| formula | system | functional | remark | result |
|---|---|---|---|---|
| clean platinum (111) surface | reaction Ru(acac)2(CO)2 → C12H13O6Ru* + H* (by C-H scission; Ru(acac)2(CO)2 = bis(acetylacetonato)dicarbonylruthenium), cell footprint 1.67 nm², gas pressure set to 10 Pa | transition-state theory on r2SCAN+rVV10 | this method missed its lab check on sticking probabilities | log10 of the reverse rate constant in s⁻¹ (250 °C) 2.5; log10 of the reaction probability per collision (250 °C) 0.0 |
| OH-terminated amorphous HfO$_{2}$ (6.7 OH nm⁻²) | HfCl4 adsorbed on a full inhibitor layer of 1,3-dimethylimidazol-2-ylidene (bound by IMe + H* → C5H9N2*; 0.8 per nm²), cell footprint 1.19 nm², gas pressure set to 10 Pa | transition-state theory on rev-vdW-DF2//r2SCAN+rVV10 | not checked against measurements; one patch of a glass that a learned potential made; with estimated vibrations | log10 of the equilibrium fractional coverage by the intact molecule, ignoring reactions (250 °C) 0.0 |
| clean tungsten (110) surface | reaction Ru(acac)3 → Ru(acac)2* + acac* (Ru(acac)3 = tris(acetylacetonato)ruthenium), 1.48 nm² supercell | RPBE//r2SCAN+rVV10 | r2SCAN+rVV10 missed its lab check on barriers; a higher saddle may lie on the way; a lower path may exist; a structure isn't fully relaxed; crowded by its periodic images; the adsorbed molecule has a nearly broken bond | activation barrier (from the adsorbed state) 0.93 eV |
| clean copper (111) surface | reaction HfCl4 → HfCl3* + Cl* at a full inhibitor layer of octylphosphonic acid (bound by OctPO3H2 → PC8H18O3* + ½ H2; 5.4 per nm²), cell footprint 1.48 nm², gas pressure set to 10 Pa | transition-state theory on r2SCAN+rVV10 | not checked against measurements; from a constrained structure, not a true saddle; the inhibitors move aside, over an unknown barrier; the top may be a constrained point on the way into the layer; with estimated vibrations | log10 of the prefactor of the reaction from the adsorbed state in s⁻¹ (250 °C) 13.1 |
| β-Si3N4(0001) with 6.0 OH and 6.0 NH per nm², carrying the product of Ru(chd)(CO)3 → Ru(chd)(CO)2* + CO | reaction Ru(chd)(CO)2* + H2 → Ru(chd)(CO)(H2)* + CO, 1.50 nm² supercell | r2SCAN+rVV10 | the reference surface relaxed to a lower form; the slab has a lower form | length of the new Ru-H bond in the product 1.71 Å |
| pristine (100) surface of TiN | reaction [C2H5S]* + Ru(tmm)(CO)3 → [C2H5S]Ru(tmm)(CO)2* + CO (Ru(tmm)(CO)3 = tricarbonyl(trimethylenemethane)ruthenium) at a full inhibitor layer of diethyl disulfide (bound by Et2S2 → 2 C2H5S*; 2.8 per nm²), 1.78 nm² supercell | optB88-vdW//r2SCAN+rVV10 | not checked against measurements; a higher saddle may lie on the way; from a constrained structure, not a true saddle; its electronic state is in doubt | activation barrier (from the adsorbed state) 2.58 eV |
| OH-terminated amorphous SiO$_{2}$ (4.1 OH nm⁻²) | reaction O-H* + Ir(acac)3 → O-Ir(acac)2* + Hacac (Ir(acac)3 = tris(acetylacetonato)iridium) at a full inhibitor layer of (dimethylamino)trimethylsilane (bound by SiMe3(NMe2) + H* → SiC3H9* + C2H7N; 2.8 per nm²), less one molecule per cell,, 1.45 nm² supercell | rev-vdW-DF2//r2SCAN+rVV10 | not checked against measurements; from a constrained structure, not a true saddle; one patch of a glass that a learned potential made; the slab has a lower form; the top may be a constrained point on the way into the layer | transition-state energy (relative to the separated reactants) 0.92 eV |
| model of the native oxide film on cobalt, wurtzite CoO(0001) with bridging OH at a surface density of 5.7 nm⁻² | reaction C4H12NOSi* + H2 → C4H13NOSi + H* at a full inhibitor layer of bis(dimethylamino)dimethylsilane (bound by SiMe2(NMe2)2 + H* → SiC4H12N* + C2H7N; 2.8 per nm²), cell footprint 1.40 nm², gas pressure set to 10 Pa | transition-state theory on rev-vdW-DF2//r2SCAN+rVV10 | r2SCAN+rVV10 missed its lab check on layers' densities and losses; this method nearly closes the oxide's gap | log10 of the net rate per site in s⁻¹, ignoring competing reactions (150 °C) -4.0; log10 of the net rate per site in s⁻¹, ignoring competing reactions (250 °C) -2.7; log10 of the net rate per site in s⁻¹, ignoring competing reactions (350 °C) -1.8; log10 of the net rate per site in s⁻¹, ignoring competing reactions (450 °C) -1.1 |
| Co(0001) slab carrying a complete H adlayer in the fcc hollows | reaction MoO2Cl2 → MoO2Cl* + Cl*, cell footprint 0.84 nm², gas pressure set to 10 Pa | transition-state theory on r2SCAN+rVV10 | this method missed its lab check on sticking probabilities; an unconfirmed saddle; another reaction may be faster; the product can fall back, so it assumes a further step that takes 1 s; with estimated vibrations | log10 of the net rate per site in s⁻¹, ignoring competing reactions (150 °C) -22.3; log10 of the net rate per site in s⁻¹, ignoring competing reactions (250 °C) -20.4; log10 of the net rate per site in s⁻¹, ignoring competing reactions (350 °C) -19.1; log10 of the net rate per site in s⁻¹, ignoring competing reactions (450 °C) -18.1 |
| amorphous Al2O3 with 7.2 OH per nm² | reaction O-H* + WOCl4 → O-WOCl3* + HCl at a full inhibitor layer of (dimethylamino)trimethylsilane (bound by SiMe3(NMe2) + H* → SiC3H9* + C2H7N; 2.7 per nm²), 1.11 nm² cell, gas at 10 Pa | transition-state theory on HSE06-D3(BJ)//r2SCAN+rVV10 | not checked against measurements; one patch of a glass that a learned potential made; the slab has a lower form; with estimated vibrations | Arrhenius activation energy of the reaction from the adsorbed state (400 °C) 1.27 eV; log10 of the rate constant of the reaction from the adsorbed state in s⁻¹ (400 °C) 2.5; log10 of the reverse rate constant in s⁻¹ (400 °C) 9.8; log10 of the reaction probability per collision (400 °C) -8.7 |
| NH$_{2}$/H-terminated Si(100)-(2×1) (one of each per dimer, all NH$_{2}$ on the same side of the dimer row) | reaction Mo(CO)6 → MoC6O6(NH2)* (in which the surface's Si-N bond parts, with what it took from the surface in brackets), 1.18 nm² supercell | rev-vdW-DF2//r2SCAN+rVV10 | r2SCAN+rVV10 missed its lab check on barriers | activation barrier (from the adsorbed state) 1.06 eV; transition-state energy (relative to the separated reactants) 0.65 eV |
| clean ruthenium (0001) surface | tetrakis(dimethylamido)hafnium adsorbed on a full inhibitor layer of benzenethiol (bound by PhSH → C6H5S* + ½ H2; 1.9 per nm²), cell footprint 1.57 nm², gas pressure set to 10 Pa | transition-state theory on rev-vdW-DF2//r2SCAN+rVV10 | not checked against measurements; with estimated vibrations | log10 of the equilibrium fractional coverage by the intact molecule, ignoring reactions (250 °C) -9.1 |
| bare TiC(100) | RuO4 adsorbed, 1.21 nm² cell, gas at 10 Pa | transition-state theory on r2SCAN+rVV10 | not checked against measurements; a structure isn't fully relaxed | log10 of the equilibrium fractional coverage by the intact molecule, ignoring reactions (250 °C) 0.0 |
| (110) face of molybdenum with a half monolayer of atomic oxygen adsorbed in threefold hollow positions (2×1 periodicity) | tricarbonyl(trimethylenemethane)ruthenium adsorbed on a full inhibitor layer of butanethiol (bound by BuSH → C4H9S* + ½ H2; 5.0 per nm²), less one molecule per cell,, 1.82 nm² supercell | optB88-vdW//r2SCAN+rVV10 | not checked against measurements; the reference layer relaxed to a lower form | molecular adsorption energy (negative if bound) -0.63 eV |
| bare cubic TaN(100), distorted | reaction MoO2Cl2 → MoO2Cl* + Cl* at a full inhibitor layer of pyridine (bound by pyridine → C5H4N* + ½ H2; 5.2 per nm²), 1.54 nm² cell, gas at 10 Pa | transition-state theory on rev-vdW-DF2//r2SCAN+rVV10 | not checked against measurements; the adsorbed precursor is ionized, so this holds only at about one per cell; the ideal slab's distortion is peculiar to this cell; the reference layer relaxed to a lower form; with estimated vibrations | log10 of the rate constant of the reaction from the adsorbed state in s⁻¹ (400 °C) -12.3 |
| hydrogen-terminated 4H-SiC(0001) surface with one H bonded to each topmost Si | reaction Mo(PhEt)2 → Mo(PhEt)* + PhEt (Mo(PhEt)2 = bis(ethylbenzene)molybdenum), cell footprint 0.98 nm², gas pressure set to 10 Pa | transition-state theory on optB88-vdW//r2SCAN+rVV10 | r2SCAN+rVV10 missed its lab check on sticking probabilities; a lower path may exist; a structure isn't fully relaxed; on the hexagonally stacked one of this polytype's two terraces | log10 of the reaction probability per collision (250 °C) -16.5 |